Calculated properties

r2SCAN meta-GGA predicts that Os on Si's site in 4H-SiC [P63mc] (on the quasi-cubic site of Si, net spin 1 μB at charge +1 and 0 μB at charge 0, in a metastable form at charge 0) (remark: this method missed its lab check) has an E(0/+) - E_VBM of 0.83 eV and an E_CBM - E(0/+) of 1.78 eV.
HSE06 hybrid DFT gives P on O's site in monoclinic HfO2 [P21/c] (on the O site with 3 Hf neighbours at a mean 2.08 Å, net spin 1 μB at charge 0 and 0 μB at charge -1) (remark: one charge is never the lowest (negative U)) an E(-/0) - E_VBM of 3.26 eV and an E_CBM - E(-/0) of 2.46 eV.
DD-RSH-CAM predicts that Ge on S's site in 3R-MoS2 [R3m] (on the 3a site with 3 Mo neighbours at a mean 2.40 Å) (remark: not converged with the cell's size) has an E(-/0) - E_VBM of 0.16 eV and an E_CBM - E(-/0) of 1.22 eV.